Relaxed structures from a DFT study of an adlayer of NH2 on Al-terminated Ni2Al3(10-11)

They can include metastable forms and reference structures, such as a clean host or a free molecule. Learned potentials proposed many of the starting structures, and made any amorphous part.

A slab (Al60H34N17Ni30), relaxed in rev-vdW-DF2 with the first 50 atoms held:
141
Lattice="11.7163 0 0 -5.5533 10.3166 0 0 0 25" pbc="T T F"
Al 5.361 1.13 6
Al 1.908 3.193 6
Al -1.546 5.256 6
Al 6.716 7.32 6
Al 3.262 9.383 6
Al 2.685 0.572 6.107
Al 8.154 1.882 6.054
Al -0.769 2.635 6.107
Al 4.7 3.946 6.054
Al 7.493 4.698 6.107
Al 1.246 6.009 6.054
Al 4.039 6.762 6.107
Al -2.208 8.072 6.054
Al 0.585 8.825 6.107
Al 6.055 10.136 6.054
Ni 9.837 0.777 7.418
Ni 6.383 2.841 7.418
Ni 2.929 4.904 7.418
Ni -0.524 6.967 7.418
Ni -3.978 9.031 7.418
Ni 7.162 0.221 7.528
Ni 3.708 2.284 7.528
Ni 0.254 4.348 7.528
Ni -3.2 6.411 7.528
Ni 5.063 8.474 7.528
Al 2.598 0.427 8.839
Al -0.856 2.49 8.839
Al 7.407 4.553 8.839
Al 3.953 6.617 8.839
Al 0.499 8.68 8.839
Al 5.391 1.179 8.892
Al 8.184 1.932 8.946
Al 1.937 3.243 8.892
Al 4.73 3.995 8.946
Al -1.517 5.306 8.892
Al 1.276 6.059 8.946
Al 6.746 7.369 8.892
Al -2.178 8.122 8.946
Al 3.292 9.433 8.892
Al 6.085 10.185 8.946
Ni 7.074 0.074 10.257
Ni 3.62 2.138 10.257
Ni 0.166 4.201 10.257
Ni -3.287 6.264 10.257
Ni 4.975 8.328 10.257
Ni 0.945 1.582 10.366
Ni 9.207 3.645 10.366
Ni 5.753 5.708 10.366
Ni 2.299 7.771 10.366
Ni -1.155 9.835 10.366
Al 6.007 10.033 11.539
Al -2.254 7.982 11.593
Al 2.648 0.437 11.707
Al 8.092 1.818 11.724
Al -0.843 2.498 11.71
Al 4.643 3.838 11.694
Al 7.43 4.586 11.707
Al -1.458 5.377 11.743
Al 1.172 5.939 11.678
Al 4.025 6.733 11.732
Al 5.409 1.201 11.844
Al 1.941 3.284 11.835
Al 6.763 7.381 11.758
Al 0.521 8.754 11.812
Al 3.308 9.521 11.799
Ni 0.857 1.337 12.963
Ni 9.257 3.577 13.14
Ni 3.043 5.109 13.088
Ni 2.228 7.624 13.084
Ni -3.992 9.056 13.124
Ni 6.48 3.014 13.191
Ni 5.619 5.549 13.237
Ni -0.55 7.095 13.211
Ni -1.342 9.58 13.196
Ni 9.806 0.991 13.391
H 2.956 2.339 14.039
Al 5.837 9.901 14.138
Al -2.633 7.596 14.307
Al -0.022 2.91 14.392
Al 7.577 4.92 14.481
Al -1.526 5.267 14.506
Al 6.513 7.384 14.525
Al 3.155 9.382 14.452
Al 2.368 0.337 14.607
Al 5.082 0.892 14.599
Al 4.622 3.919 14.636
H 2.075 4.129 14.576
Al 1.086 6.254 14.596
Al 3.888 6.745 14.662
N 3.597 2.131 14.842
Al 8.397 2.258 14.768
N 4.868 8.431 14.963
N 1.198 4.393 15.088
N 6.648 1.734 15.31
Al -0.436 8.471 15.345
H 3.139 2.454 15.702
H 7.065 0.863 15.777
H 4.945 8.591 15.972
H 6.356 2.369 16.068
H 1.426 4.255 16.082
Al 10.415 0.967 16.244
N -2.099 7.901 16.175
N 2.466 9.743 16.213
N 0.017 2.287 16.279
N 0.758 7.226 16.296
N -0.481 10.174 16.321
H 0.953 1.893 16.434
N 7.438 4.7 16.377
N -1.365 4.894 16.416
N 2.164 0.232 16.498
N 4.539 3.886 16.531
N 9.045 2.211 16.638
N 3.75 6.596 16.581
N 6.675 7.26 16.582
H 1.752 9.114 16.576
H 6.486 4.431 16.655
H -2.096 7.048 16.735
H 1.696 7.411 16.66
H -2.614 8.653 16.652
H 7.296 6.45 16.814
H -1.397 10.128 16.782
H -0.171 3.076 16.906
H 9.53 3.1 16.867
H 8.053 4.057 16.861
H -2.178 5.22 16.948
H -0.532 5.207 16.917
H 5.725 6.967 16.897
H -4.275 10.205 16.887
H 5.771 0.09 17.031
H 3.22 5.837 17.012
H 3.486 7.469 17.049
H 3.055 9.968 17.021
H 4.53 3.035 17.097
H 4.705 4.688 17.137
H 0.22 6.813 17.065
H 6.926 8.128 17.065
H 2.554 0.896 17.173
H 8.347 1.993 17.352
N 5.292 10.103 17.625
H 4.779 9.285 17.953
H 11.238 0.24 18.455

A slab (Al60H34N17Ni30), relaxed in rev-vdW-DF2 with the first 50 atoms held:
141
Lattice="11.7163 0 0 -5.5533 10.3166 0 0 0 25" pbc="T T F"
Al 5.361 1.13 6
Al 1.908 3.193 6
Al -1.546 5.256 6
Al 6.716 7.32 6
Al 3.262 9.383 6
Al 2.685 0.572 6.107
Al 8.154 1.882 6.054
Al -0.769 2.635 6.107
Al 4.7 3.946 6.054
Al 7.493 4.698 6.107
Al 1.246 6.009 6.054
Al 4.039 6.762 6.107
Al -2.208 8.072 6.054
Al 0.585 8.825 6.107
Al 6.055 10.136 6.054
Ni 9.837 0.777 7.418
Ni 6.383 2.841 7.418
Ni 2.929 4.904 7.418
Ni -0.524 6.967 7.418
Ni -3.978 9.031 7.418
Ni 7.162 0.221 7.528
Ni 3.708 2.284 7.528
Ni 0.254 4.348 7.528
Ni -3.2 6.411 7.528
Ni 5.063 8.474 7.528
Al 2.598 0.427 8.839
Al -0.856 2.49 8.839
Al 7.407 4.553 8.839
Al 3.953 6.617 8.839
Al 0.499 8.68 8.839
Al 5.391 1.179 8.892
Al 8.184 1.932 8.946
Al 1.937 3.243 8.892
Al 4.73 3.995 8.946
Al -1.517 5.306 8.892
Al 1.276 6.059 8.946
Al 6.746 7.369 8.892
Al -2.178 8.122 8.946
Al 3.292 9.433 8.892
Al 6.085 10.185 8.946
Ni 7.074 0.074 10.257
Ni 3.62 2.138 10.257
Ni 0.166 4.201 10.257
Ni -3.287 6.264 10.257
Ni 4.975 8.328 10.257
Ni 0.945 1.582 10.366
Ni 9.207 3.645 10.366
Ni 5.753 5.708 10.366
Ni 2.299 7.771 10.366
Ni -1.155 9.835 10.366
Al 6.819 7.466 11.645
Al 5.963 10.057 11.649
Al 2.641 0.457 11.729
Al 8.074 1.799 11.669
Al -0.836 2.533 11.745
Al 4.621 3.85 11.654
Al 7.432 4.628 11.662
Al -1.483 5.394 11.741
Al 1.159 5.919 11.722
Al 4.007 6.685 11.718
Al -2.244 7.997 11.683
Al 3.351 9.488 11.667
Al 1.953 3.287 11.795
Al 0.534 8.717 11.81
Al 5.417 1.188 11.866
Ni 0.81 1.362 13.086
Ni 6.439 3.016 13.058
Ni 9.12 3.562 13.092
Ni 2.255 7.602 13.08
Ni -3.974 9.158 13.147
Ni 9.804 0.851 13.163
Ni 2.997 5.051 13.151
Ni 5.644 5.545 13.15
Ni -0.546 7.073 13.307
Ni -1.224 9.601 13.264
H 3.214 2.328 13.945
Al 6.483 7.426 14.19
Al 2.712 9.611 14.16
Al 1.335 3.689 14.39
Al 7.511 4.732 14.442
Al -1.344 5.167 14.495
Al 2.584 0.328 14.641
Al -0.897 2.421 14.645
Al 4.632 3.944 14.581
Al -2.571 7.765 14.617
Al 5.338 1.016 14.708
Al 8.293 2.019 14.655
Al 3.921 6.717 14.708
Al 5.859 10.074 14.669
N 3.704 2.05 14.821
Al 1.199 6.411 14.8
N 5.002 8.329 15.161
Al -0.21 8.632 15.445
H 3.225 2.459 15.637
H 4.13 8.812 15.573
N 6.716 1.948 15.688
N 0.633 2.547 15.829
N 7.513 7.354 15.755
H 6.508 2.928 15.915
N 1.677 4.918 15.875
H 1.114 1.658 16.01
H 5.497 8.108 16.037
N 2.748 9.752 16.028
N 9.529 2.277 16.127
H 2.638 4.663 16.161
N 7.472 4.708 16.349
H 7.619 6.499 16.334
N -1.367 4.983 16.423
N 1.017 7.553 16.408
N -1.704 7.939 16.364
H -4.251 8.184 16.358
N -0.337 10.291 16.374
N 2.449 0.268 16.537
H 8.65 0.273 16.488
N 4.47 3.921 16.48
H 6.918 1.498 16.586
H 9.712 3.178 16.606
N 3.756 6.688 16.635
H 2.034 7.526 16.629
N 5.853 10.195 16.63
H 9.908 1.519 16.702
H 0.432 2.992 16.733
H 1.084 4.757 16.696
H -1.697 6.979 16.716
H 2.138 9.244 16.665
H -1.307 10.266 16.738
H 7.94 3.95 16.847
H 6.536 4.794 16.752
H -2.268 5.173 16.875
H -3.938 10.138 16.935
H 4.716 3.089 17.021
H 4.672 4.757 17.027
H -0.633 5.385 17.007
H -2.199 8.56 17.007
H 2.688 1.062 17.137
H 5.043 9.777 17.094
H 5.851 0.126 17.159
H -0.074 0.71 17.171
H 3.272 6.015 17.222
H 0.524 7.142 17.205
H 4.371 7.233 17.24

A slab (Al60H34N17Ni30), relaxed in rev-vdW-DF2 with the first 50 atoms held:
141
Lattice="11.7163 0 0 -5.5533 10.3166 0 0 0 25" pbc="T T F"
Al 5.361 1.13 6
Al 1.908 3.193 6
Al -1.546 5.256 6
Al 6.716 7.32 6
Al 3.262 9.383 6
Al 2.685 0.572 6.107
Al 8.154 1.882 6.054
Al -0.769 2.635 6.107
Al 4.7 3.946 6.054
Al 7.493 4.698 6.107
Al 1.246 6.009 6.054
Al 4.039 6.762 6.107
Al -2.208 8.072 6.054
Al 0.585 8.825 6.107
Al 6.055 10.136 6.054
Ni 9.837 0.777 7.418
Ni 6.383 2.841 7.418
Ni 2.929 4.904 7.418
Ni -0.524 6.967 7.418
Ni -3.978 9.031 7.418
Ni 7.162 0.221 7.528
Ni 3.708 2.284 7.528
Ni 0.254 4.348 7.528
Ni -3.2 6.411 7.528
Ni 5.063 8.474 7.528
Al 2.598 0.427 8.839
Al -0.856 2.49 8.839
Al 7.407 4.553 8.839
Al 3.953 6.617 8.839
Al 0.499 8.68 8.839
Al 5.391 1.179 8.892
Al 8.184 1.932 8.946
Al 1.937 3.243 8.892
Al 4.73 3.995 8.946
Al -1.517 5.306 8.892
Al 1.276 6.059 8.946
Al 6.746 7.369 8.892
Al -2.178 8.122 8.946
Al 3.292 9.433 8.892
Al 6.085 10.185 8.946
Ni 7.074 0.074 10.257
Ni 3.62 2.138 10.257
Ni 0.166 4.201 10.257
Ni -3.287 6.264 10.257
Ni 4.975 8.328 10.257
Ni 0.945 1.582 10.366
Ni 9.207 3.645 10.366
Ni 5.753 5.708 10.366
Ni 2.299 7.771 10.366
Ni -1.155 9.835 10.366
Al 5.984 10.045 11.632
Al 2.62 0.445 11.691
Al 5.365 1.26 11.722
Al 8.103 1.798 11.718
Al -0.843 2.534 11.721
Al 4.647 3.845 11.706
Al 7.447 4.51 11.721
Al 1.143 5.977 11.657
Al 6.828 7.43 11.713
Al -2.24 7.947 11.685
Al 3.331 9.512 11.737
Al 1.942 3.315 11.772
Al -1.491 5.348 11.816
Al 4.052 6.808 11.812
Al 0.495 8.752 11.784
Ni 0.84 1.381 13.023
Ni 2.999 5.117 12.957
Ni 5.766 5.537 13.001
Ni 2.173 7.769 13.147
Ni -1.318 9.633 13.103
Ni 9.918 0.863 13.229
Ni -3.939 9.16 13.179
Ni 9.173 3.543 13.259
Ni -0.477 7.047 13.307
Ni 6.401 2.788 13.379
H 3.184 2.949 14.048
Al 6.045 0.505 14.094
H 1.186 3.71 14.281
Al 6.542 7.376 14.344
Al 3.082 9.558 14.432
Al -0.661 2.513 14.541
Al 1.378 5.959 14.476
Al 6.054 10.098 14.517
Al 2.749 0.565 14.596
Al 7.318 4.573 14.555
Al -1.318 5.172 14.602
Al 8.239 1.894 14.666
Al 4.25 5.83 14.735
Al -2.241 7.981 14.67
N 3.336 2.393 14.915
N 0.584 4.224 14.963
Al 0.41 8.266 15.266
Al 5.078 2.922 15.524
H 2.625 2.739 15.574
N 5.044 7.294 15.673
N -3.794 7.363 15.688
H 4.478 8.134 15.727
H 0.88 3.967 15.912
N 0.343 10.137 15.907
N 4.357 4.63 16.253
H 7.851 6.527 16.302
N 1.468 6.886 16.255
H -3.964 8.176 16.293
H -0.605 10.293 16.283
N -1.173 8.034 16.353
N 2.666 0.387 16.503
N -0.633 2.238 16.489
N 7.306 4.776 16.467
N -1.435 5.062 16.549
H 2.429 7.134 16.501
N 3.278 9.534 16.507
N 5.963 10.002 16.503
H 6.555 0.25 16.555
N 8.463 1.928 16.625
H 5.406 7.074 16.609
H 3.463 4.422 16.712
H -1.286 7.082 16.712
H 0.706 0.102 16.789
H 0.33 2.088 16.816
H 8.761 2.885 16.842
H 8.245 4.578 16.824
H 5.982 9.041 16.85
H -0.952 3.145 16.874
H 2.342 9.621 16.912
H 6.734 4.087 16.97
H 4.967 5.027 16.978
H 3.642 8.739 17.047
H -2.938 9.843 17.047
Al 9.964 0.746 17.142
H 3.195 1.067 17.059
H 7.541 1.873 17.089
H -0.554 5.167 17.062
H -2.125 5.571 17.104
H 1.011 6.557 17.114
H -1.35 8.686 17.12
N 5.364 2.317 17.297
H 5.447 1.384 17.691
H 5.036 2.921 18.052
N 9.962 0.592 18.971
H 10.79 0.352 19.512
H 9.332 1.115 19.575

A slab (Al60H34N17Ni30), relaxed in rev-vdW-DF2 with the first 50 atoms held:
141
Lattice="11.7163 0 0 -5.5533 10.3166 0 0 0 25" pbc="T T F"
Al 5.361 1.13 6
Al 1.908 3.193 6
Al -1.546 5.256 6
Al 6.716 7.32 6
Al 3.262 9.383 6
Al 2.685 0.572 6.107
Al 8.154 1.882 6.054
Al -0.769 2.635 6.107
Al 4.7 3.946 6.054
Al 7.493 4.698 6.107
Al 1.246 6.009 6.054
Al 4.039 6.762 6.107
Al -2.208 8.072 6.054
Al 0.585 8.825 6.107
Al 6.055 10.136 6.054
Ni 9.837 0.777 7.418
Ni 6.383 2.841 7.418
Ni 2.929 4.904 7.418
Ni -0.524 6.967 7.418
Ni -3.978 9.031 7.418
Ni 7.162 0.221 7.528
Ni 3.708 2.284 7.528
Ni 0.254 4.348 7.528
Ni -3.2 6.411 7.528
Ni 5.063 8.474 7.528
Al 2.598 0.427 8.839
Al -0.856 2.49 8.839
Al 7.407 4.553 8.839
Al 3.953 6.617 8.839
Al 0.499 8.68 8.839
Al 5.391 1.179 8.892
Al 8.184 1.932 8.946
Al 1.937 3.243 8.892
Al 4.73 3.995 8.946
Al -1.517 5.306 8.892
Al 1.276 6.059 8.946
Al 6.746 7.369 8.892
Al -2.178 8.122 8.946
Al 3.292 9.433 8.892
Al 6.085 10.185 8.946
Ni 7.074 0.074 10.257
Ni 3.62 2.138 10.257
Ni 0.166 4.201 10.257
Ni -3.287 6.264 10.257
Ni 4.975 8.328 10.257
Ni 0.945 1.582 10.366
Ni 9.207 3.645 10.366
Ni 5.753 5.708 10.366
Ni 2.299 7.771 10.366
Ni -1.155 9.835 10.366
Al 6.808 7.474 11.623
Al 2.638 0.478 11.701
Al 8.106 1.781 11.677
Al 4.641 3.842 11.66
Al 7.444 4.617 11.669
Al -1.499 5.368 11.748
Al 1.163 5.933 11.715
Al 4.019 6.731 11.738
Al -2.278 7.965 11.676
Al 3.344 9.501 11.676
Al 5.97 10.071 11.66
Al -0.813 2.55 11.777
Al 1.969 3.308 11.802
Al 0.499 8.702 11.761
Al 5.428 1.172 11.859
Ni 0.858 1.394 13.127
Ni 6.481 2.966 13.06
Ni 9.131 3.512 13.134
Ni 3.028 5.111 13.122
Ni 5.669 5.534 13.135
Ni -3.957 9.169 13.09
Ni 9.852 0.846 13.196
Ni 2.213 7.667 13.161
Ni -1.322 9.588 13.165
Ni -0.573 7.036 13.254
H 3.241 2.284 13.953
Al 6.615 7.391 14.147
Al 2.964 9.631 14.265
Al 1.293 3.505 14.429
Al 7.518 4.689 14.437
Al -1.29 5.09 14.476
Al 2.587 0.333 14.607
Al 5.37 1.028 14.638
Al 4.726 3.954 14.591
Al 8.202 2.02 14.747
Al 1.221 6.105 14.717
Al 3.946 6.725 14.741
Al 0.512 8.6 14.695
Al 5.968 10.011 14.668
N 3.848 2.204 14.795
Al -0.95 2.295 14.768
Al -2.214 7.881 14.911
N 5.139 8.228 15.184
N -3.963 7.383 15.636
H 3.281 2.311 15.651
H 4.324 8.79 15.671
N 6.632 1.942 15.821
N 1.939 4.705 15.818
N 0.005 9.969 15.945
N 0.479 2.561 15.967
H 5.623 7.939 16.049
H 6.393 2.915 16.058
H 2.942 4.574 16.056
N 9.453 2.281 16.213
H 7.81 6.519 16.227
N 0.931 7.347 16.15
H -4.159 8.192 16.246
N 3.024 9.623 16.163
H 1.213 1.896 16.274
N 7.561 4.789 16.328
N -1.309 5.005 16.395
H -0.707 9.345 16.423
N 2.577 0.574 16.479
N 4.701 4.052 16.473
H 9.674 3.204 16.631
H 0.747 10.082 16.64
N 6.079 10.11 16.598
H 8.806 0.135 16.704
H 6.769 1.483 16.728
H 1.427 4.579 16.699
H 6.614 4.824 16.715
N 3.756 6.692 16.66
H 1.828 7.357 16.655
H 2.486 8.982 16.743
H 0.197 3.158 16.754
H 8.03 4.029 16.823
H -2.19 5.285 16.837
H 0.14 7.414 16.802
N -1.706 8.112 16.821
H 3.491 0.573 16.937
H 9.776 1.57 16.874
H -0.552 5.515 16.856
H 4.745 4.928 16.994
H -3.628 10.311 17.014
H 0.104 0.67 17.079
H 4.544 3.262 17.101
H 5.305 9.675 17.103
H 3.203 6.068 17.241
H -1.78 7.188 17.258
H 4.14 7.421 17.262
H -2.411 8.678 17.301

A slab (Al60H36N18Ni30), relaxed in rev-vdW-DF2 with the first 50 atoms held:
144
Lattice="11.7163 0 0 -5.5533 10.3166 0 0 0 25" pbc="T T F"
Al 5.361 1.13 6
Al 1.908 3.193 6
Al -1.546 5.256 6
Al 6.716 7.32 6
Al 3.262 9.383 6
Al 2.685 0.572 6.107
Al 8.154 1.882 6.054
Al -0.769 2.635 6.107
Al 4.7 3.946 6.054
Al 7.493 4.698 6.107
Al 1.246 6.009 6.054
Al 4.039 6.762 6.107
Al -2.208 8.072 6.054
Al 0.585 8.825 6.107
Al 6.055 10.136 6.054
Ni 9.837 0.777 7.418
Ni 6.383 2.841 7.418
Ni 2.929 4.904 7.418
Ni -0.524 6.967 7.418
Ni -3.978 9.031 7.418
Ni 7.162 0.221 7.528
Ni 3.708 2.284 7.528
Ni 0.254 4.348 7.528
Ni -3.2 6.411 7.528
Ni 5.063 8.474 7.528
Al 2.598 0.427 8.839
Al -0.856 2.49 8.839
Al 7.407 4.553 8.839
Al 3.953 6.617 8.839
Al 0.499 8.68 8.839
Al 5.391 1.179 8.892
Al 8.184 1.932 8.946
Al 1.937 3.243 8.892
Al 4.73 3.995 8.946
Al -1.517 5.306 8.892
Al 1.276 6.059 8.946
Al 6.746 7.369 8.892
Al -2.178 8.122 8.946
Al 3.292 9.433 8.892
Al 6.085 10.185 8.946
Ni 7.074 0.074 10.257
Ni 3.62 2.138 10.257
Ni 0.166 4.201 10.257
Ni -3.287 6.264 10.257
Ni 4.975 8.328 10.257
Ni 0.945 1.582 10.366
Ni 9.207 3.645 10.366
Ni 5.753 5.708 10.366
Ni 2.299 7.771 10.366
Ni -1.155 9.835 10.366
Al 0.37 8.507 11.537
Al 3.986 6.623 11.65
Al -2.283 8.079 11.605
Al 5.982 10.081 11.607
Al 8.073 1.813 11.674
Al 4.699 3.796 11.676
Al 7.463 4.559 11.727
Al 1.117 5.83 11.733
Al 3.25 9.54 11.736
Al 2.65 0.47 11.786
Al -0.793 2.624 11.768
Al 1.996 3.278 11.794
Al -1.516 5.37 11.785
Al 6.778 7.426 11.779
Al 5.441 1.16 11.916
Ni 2.123 7.564 12.881
Ni 9.908 0.973 13.05
Ni 0.819 1.401 13.085
Ni 3.055 5.096 13.084
Ni 5.706 5.51 13.097
Ni 6.515 2.918 13.223
H 4.969 8.276 13.221
Ni 9.15 3.349 13.347
Ni -0.623 7.074 13.334
Ni -1.174 9.662 13.322
Ni -3.839 9.125 13.359
Al -3.095 6.994 13.82
Al 1.176 9.401 13.809
H 3.16 2.486 13.924
H 3.69 8.616 14.075
N 4.718 8.473 14.205
Al 0.856 3.66 14.264
Al 5.929 9.919 14.402
Al 4.794 3.939 14.545
Al 7.523 4.703 14.57
Al -1.445 5.148 14.603
Al 2.409 0.545 14.697
N 3.635 2.341 14.84
Al 5.086 1.014 14.948
Al 7.736 1.909 15.015
Al 1.676 6.747 15.015
Al 4.876 6.751 14.96
H 3.117 9.916 15.142
Al 10.43 1.927 15.209
N 2.157 10.243 15.278
N 1.777 4.904 15.523
Al -1.025 8.318 15.493
H 2.987 2.683 15.556
H 2.78 4.755 15.749
N 0.238 2.755 15.895
N 3.316 7.099 16.104
N 10.877 0.158 16.159
N 6.227 1.925 16.247
H 0.954 2.061 16.222
Al -4.207 8.34 16.304
H 1.903 10.055 16.257
H 5.82 2.853 16.436
N 4.548 4.309 16.426
H 1.319 4.741 16.43
N 6.117 7.047 16.407
N 0.539 7.527 16.438
H 3.409 8.071 16.42
N -0.78 9.998 16.447
N 9.035 2.22 16.477
N 7.524 4.743 16.486
H 4.577 9.887 16.54
N 2.212 0.893 16.567
N -1.357 5.133 16.553
H 6.665 6.136 16.56
H 8.672 3.149 16.729
H 0.015 3.362 16.688
N -2.439 7.734 16.733
H -2.287 6.698 16.791
H -1.697 10.275 16.832
H 11.518 0.348 16.934
H -1.623 4.242 16.978
H 5.064 4.99 16.98
H 8.353 5.088 16.972
H -0.454 5.357 16.971
H 3.284 6.529 16.956
H 1.089 8.224 16.954
H 2.853 1.509 17.075
H 4.039 3.706 17.079
H 6.972 4.155 17.107
H 6.331 1.466 17.163
H 0.223 6.885 17.171
H -0.133 9.993 17.245
H 1.718 0.315 17.272
H 8.986 1.611 17.299
H 5.637 7.247 17.29
H -2.174 8.089 17.663
N -4.558 9.148 18.013
H 6.222 9.1 18.418
H -3.909 8.916 18.768

A slab (Al60H36N18Ni30), relaxed in rev-vdW-DF2 with the first 50 atoms held:
144
Lattice="11.7163 0 0 -5.5533 10.3166 0 0 0 25" pbc="T T F"
Al 5.361 1.13 6
Al 1.908 3.193 6
Al -1.546 5.256 6
Al 6.716 7.32 6
Al 3.262 9.383 6
Al 2.685 0.572 6.107
Al 8.154 1.882 6.054
Al -0.769 2.635 6.107
Al 4.7 3.946 6.054
Al 7.493 4.698 6.107
Al 1.246 6.009 6.054
Al 4.039 6.762 6.107
Al -2.208 8.072 6.054
Al 0.585 8.825 6.107
Al 6.055 10.136 6.054
Ni 9.837 0.777 7.418
Ni 6.383 2.841 7.418
Ni 2.929 4.904 7.418
Ni -0.524 6.967 7.418
Ni -3.978 9.031 7.418
Ni 7.162 0.221 7.528
Ni 3.708 2.284 7.528
Ni 0.254 4.348 7.528
Ni -3.2 6.411 7.528
Ni 5.063 8.474 7.528
Al 2.598 0.427 8.839
Al -0.856 2.49 8.839
Al 7.407 4.553 8.839
Al 3.953 6.617 8.839
Al 0.499 8.68 8.839
Al 5.391 1.179 8.892
Al 8.184 1.932 8.946
Al 1.937 3.243 8.892
Al 4.73 3.995 8.946
Al -1.517 5.306 8.892
Al 1.276 6.059 8.946
Al 6.746 7.369 8.892
Al -2.178 8.122 8.946
Al 3.292 9.433 8.892
Al 6.085 10.185 8.946
Ni 7.074 0.074 10.257
Ni 3.62 2.138 10.257
Ni 0.166 4.201 10.257
Ni -3.287 6.264 10.257
Ni 4.975 8.328 10.257
Ni 0.945 1.582 10.366
Ni 9.207 3.645 10.366
Ni 5.753 5.708 10.366
Ni 2.299 7.771 10.366
Ni -1.155 9.835 10.366
Al 8.104 1.816 11.623
Al 4.631 3.876 11.606
Al 5.945 10.044 11.643
Al 2.644 0.488 11.726
Al 7.52 4.7 11.731
Al 1.153 5.901 11.693
Al 4.027 6.72 11.716
Al 6.753 7.439 11.733
Al -2.265 7.953 11.691
Al -0.854 2.474 11.752
Al -1.437 5.347 11.777
Al 0.503 8.752 11.792
Al 3.296 9.501 11.752
Al 5.416 1.183 11.905
Al 1.931 3.254 11.869
Ni 6.493 3.052 12.977
Ni 3.094 5.114 13.043
Ni 2.159 7.58 12.992
Ni 0.783 1.294 13.087
Ni -3.951 9.152 13.081
Ni 9.241 3.534 13.194
Ni 5.742 5.575 13.186
Ni -0.533 7.108 13.248
Ni -1.331 9.606 13.201
Ni 9.781 0.804 13.468
H 3.008 2.23 14.02
H 4.246 7.693 14.028
Al 7.624 7.142 14.225
Al 7.926 1.879 14.324
Al -0.092 3.122 14.346
Al 4.689 3.763 14.325
Al 2.652 9.424 14.322
H 2.059 4.178 14.408
Al -1.74 5.475 14.467
Al 5.877 9.531 14.476
Al 7.472 4.58 14.613
Al 2.383 0.351 14.665
Al 5.15 0.76 14.759
N 3.691 2.137 14.821
N 4.796 7.978 14.866
N 1.265 4.478 15.04
Al 1.543 6.431 14.961
Al -1.041 8.187 15.429
H 4.091 8.343 15.533
H 3.197 2.492 15.644
Al 4.872 6.167 15.623
N 6.647 1.557 15.731
Al 10.081 1.186 15.932
H 1.543 4.109 15.965
N -0.176 2.367 16.144
H 6.38 2.429 16.202
N 4.781 4.265 16.197
N 2.513 9.3 16.231
H 0.705 1.825 16.308
N -1.39 5.004 16.317
N 3.067 6.415 16.304
N -0.697 9.899 16.344
H 6.945 0.887 16.443
N 0.388 7.167 16.373
N 5.567 9.94 16.439
N 2.187 0.701 16.534
N 7.511 4.266 16.527
H -0.415 4.76 16.48
H 5.715 4.105 16.641
H -1.934 4.192 16.614
H 1.59 9.019 16.552
H 2.967 7.367 16.694
H -1.63 10.147 16.712
H 8.059 3.434 16.797
H -0.178 6.42 16.797
H -0.304 2.989 16.945
H 4.042 4.04 16.871
H -2.108 6.57 16.905
N -2.337 7.597 16.918
Al -4.212 7.894 16.85
H 5.009 9.238 16.93
H 2.871 9.994 16.898
H 2.84 1.327 17.012
H 8.008 5.028 16.997
H 2.821 5.773 17.066
H -5.45 10.278 17.102
N 5.999 6.696 17.188
H 0.882 7.577 17.175
H -0.062 9.932 17.151
H 1.849 0.057 17.269
N 9.129 1.694 17.465
H 6.347 5.809 17.579
H 8.168 1.602 17.782
H -1.907 7.953 17.786
H 5.416 7.095 17.937
H 9.704 1.884 18.289
N -4.298 8.943 18.41
H 6.566 9.086 18.953
H -3.525 8.886 19.073
